DFT results

According to r²SCAN, static, by perturbation theory, NaLiTe2O6 (space group R3) has a powder-averaged static SHG coefficient of 31.32 pm/V and a maximum static SHG coefficient for parallel polarizations of 41.58 pm/V.